First-principles data

Q: What does r²SCAN give for technetium carbide (TcC) (I41md)?
A: The calculated density is 9.33 g/cm^3, the energy relative to the most stable decomposition products is 171 meV/atom, the atomisation energy per atom is 6.83 eV per atom and the electronic density of states at the Fermi level N(E_F) is 0.46 per eV per atom.

Q: What does r²SCAN give for calcium nickel copper hydride (Ca2NiCuH6) (Fm-3m)?
A: The calculated density is 3.88 g/cm^3, the energy relative to the most stable decomposition products is 49 meV/atom, the atomisation energy per atom is 3.12 eV per atom and the electronic density of states at the Fermi level N(E_F) is 0.13 per eV per atom.

Task: estimate the r²SCAN result for Sc3HfSi4O13N (P2/m).
Answer: calculated density 4.21 g/cm^3 and atomisation energy per atom 6.85 eV per atom

Task: estimate the r²SCAN result for F1 Mg1 O2 Y1 (R3m).
Answer: calculated density 4.21 g/cm^3, energy relative to the most stable decomposition products 132 meV/atom and atomisation energy per atom 6.06 eV per atom

Q: What does r²SCAN give for Al1 F5 Ge1 (P212121)?
A: The calculated density is 3.58 g/cm^3, the energy relative to the most stable decomposition products is 39 meV/atom and the atomisation energy per atom is 4.81 eV per atom.

Task: estimate the r²SCAN result for Ba6Sn2NBr (R-3).
Answer: calculated density 4.89 g/cm^3, energy relative to the most stable decomposition products 27 meV/atom and atomisation energy per atom 3.50 eV per atom

Q: What does r²SCAN give for barium tantalum oxide (Ba4Ta6O19) (I23)?
A: The calculated density is 7.24 g/cm^3, the energy relative to the most stable decomposition products is 38 meV/atom and the atomisation energy per atom is 7.04 eV per atom.

Task: estimate the r²SCAN result for intermetallic RePtBe4 (F-43m).
Answer: calculated density 11.55 g/cm^3, energy relative to the most stable decomposition products 306 meV/atom, atomisation energy per atom 4.96 eV per atom and electronic density of states at the Fermi level N(E_F) 0.51 per eV per atom

Q: What does r2SCAN+rVV10 give for praseodymium yttrium telluride (PrYTe2) (R-3m)?
A: The calculated density is 6.57 g/cm^3, the energy relative to the most stable decomposition products is 23 meV/atom and the electronic density of states at the Fermi level N(E_F) is 0.53 per eV per atom.

Q: What does r²SCAN give for intermetallic MgZrIrGa (P-3)?
A: The calculated density is 8.32 g/cm^3, the energy relative to the most stable decomposition products is 39 meV/atom, the atomisation energy per atom is 5.01 eV per atom and the electronic density of states at the Fermi level N(E_F) is 0.29 per eV per atom.

Task: estimate the r²SCAN result for lithium indium sulfide (LiInS2) (P3m1).
Answer: calculated density 3.77 g/cm^3, energy relative to the most stable decomposition products 53 meV/atom and atomisation energy per atom 3.55 eV per atom
In experiments on LiInS2 (orthorhombic, Pna21), the density is 3.54 g/cm³.

Q: What does r2SCAN+rVV10 give for LiIn2Al3S8 (R3m)?
A: The calculated density is 3.48 g/cm^3, the energy relative to the most stable decomposition products is 8 meV/atom and the atomisation energy per atom is 4.19 eV per atom.

Q: What does r²SCAN give for holmium rhodium germanide (HoRhGe2) (Immm)?
A: The calculated density is 9.24 g/cm^3, the energy relative to the most stable decomposition products is -13 meV/atom and the electronic density of states at the Fermi level N(E_F) is 0.25 per eV per atom.

Task: estimate the optB86b-vdW result for AgBiTi2O6 (R3).
Answer: calculated density 7.08 g/cm^3 and energy relative to the most stable decomposition products 54 meV/atom

Q: What does r2SCAN+rVV10 give for actinium arsenide (Ac4As3) (Pm-3m)?
A: The calculated density is 7.40 g/cm^3, the energy relative to the most stable decomposition products is 85 meV/atom, the atomisation energy per atom is 4.94 eV per atom and the electronic density of states at the Fermi level N(E_F) is 0.50 per eV per atom.

Task: estimate the r2SCAN+rVV10 result for indium selenide (In3Se2) (R-3m).
Answer: calculated density 6.33 g/cm^3, energy relative to the most stable decomposition products 40 meV/atom, atomisation energy per atom 3.15 eV per atom and electronic density of states at the Fermi level N(E_F) 0.24 per eV per atom

Task: estimate the r²SCAN result for MgBeSi2As4 (I-4).
Answer: calculated density 3.82 g/cm^3, energy relative to the most stable decomposition products 47 meV/atom and atomisation energy per atom 3.60 eV per atom

Task: estimate the r²SCAN result for platinum tin oxide (PtSnO4) (Pnma).
Answer: calculated density 8.01 g/cm^3, energy relative to the most stable decomposition products 71 meV/atom and atomisation energy per atom 4.56 eV per atom

Task: estimate the r²SCAN result for NaCoPdO4 (Imma).
Answer: calculated density 5.45 g/cm^3, energy relative to the most stable decomposition products 14 meV/atom and atomisation energy per atom 4.18 eV per atom

Task: estimate the r²SCAN result for intermetallic ScZr3Ru4 (Im-3m).
Answer: calculated density 8.78 g/cm^3, energy relative to the most stable decomposition products 0 meV/atom and electronic density of states at the Fermi level N(E_F) 0.26 per eV per atom

Task: estimate the r2SCAN+rVV10 result for In1 P1 Si2 (Pmn21).
Answer: calculated density 3.73 g/cm^3, energy relative to the most stable decomposition products 42 meV/atom and atomisation energy per atom 4.09 eV per atom

Q: What does r²SCAN give for Pb6ZrO8 (I4/mmm)?
A: The calculated density is 8.47 g/cm^3, the energy relative to the most stable decomposition products is 66 meV/atom and the atomisation energy per atom is 4.70 eV per atom.

Task: estimate the r²SCAN result for orthorhombic perovskite NaMgH3.
Answer: calculated density 1.52 g/cm^3, energy relative to the most stable decomposition products -16 meV/atom and atomisation energy per atom 2.26 eV per atom

Task: estimate the PBEsol result for vanadium gallium boride (V3GaB8) (P-6m2).
Answer: calculated density 5.08 g/cm^3, energy relative to the most stable decomposition products 74 meV/atom and electronic density of states at the Fermi level N(E_F) 0.34 per eV per atom

Task: estimate the rev-vdW-DF2 result for Nb2 Si1 Te4 (P21/c).
Answer: calculated density 6.65 g/cm^3 and energy relative to the most stable decomposition products -23 meV/atom

Q: What does r²SCAN give for lithium praseodymium oxide (LiPrO2) (P21/c)?
A: The calculated density is 5.87 g/cm^3 and the energy relative to the most stable decomposition products is -7 meV/atom.

Task: estimate the r²SCAN result for As2 Be3 Se2 (I41/amd).
Answer: calculated density 4.42 g/cm^3, energy relative to the most stable decomposition products 29 meV/atom and atomisation energy per atom 3.78 eV per atom

Q: What does r2SCAN+U give for Mn5Ge3O12 (I41/a)?
A: The calculated density is 5.13 g/cm^3 and the energy relative to the most stable decomposition products is 28 meV/atom.

Q: What does vdW-DF3-opt2 give for LuS2 (Pnma)?
A: The calculated density is 7.03 g/cm^3 and the energy relative to the most stable decomposition products is 16 meV/atom.

Task: estimate the r²SCAN result for Na2ZnF4 (Pbam).
Answer: calculated density 3.73 g/cm^3, energy relative to the most stable decomposition products -5 meV/atom and atomisation energy per atom 3.85 eV per atom

Task: estimate the r2SCAN+rVV10 result for Cs5 P2 Sb1 Sn1 (Pnma).
Answer: calculated density 4.38 g/cm^3, energy relative to the most stable decomposition products 16 meV/atom and atomisation energy per atom 2.47 eV per atom

Task: estimate the r2SCAN+rVV10 result for Sn2Sb (P-3m1).
Answer: calculated density 6.96 g/cm^3, energy relative to the most stable decomposition products 48 meV/atom, atomisation energy per atom 3.20 eV per atom and electronic density of states at the Fermi level N(E_F) 0.51 per eV per atom